Computed values

formula & case & theory & remark & Rh 3d5/2 binding energy (referenced to the Fermi level, calibrated to one measured line) [eV] & XPS chemical shift of Rh 3d5/2 from the substrate component [eV] \\
\hline
bare (111)-oriented rhodium surface & surface Rh atom (bonded to 9 Rh, and to Si of the adsorbate; 0.1 Å above the adsorbate-free surface's top heavy atom; one of 3 alike) beside reacted SiCl2 (split into ClSi (on Rh) and Cl (on Rh)), coverage 1.01 × 10¹⁴ cm⁻² & RPBE ΔSCF on r²SCAN+rVV10 geometries & its lab check passed, but had no case like this; other products may be lower & 306.92 & -0.30 \\